Calculated properties

crystal	symmetry	theory	ΔH$_f$ [eV atom⁻¹]
ScCo$_5$Zn$_7$	Imm2, #44	r2SCAN	-0.1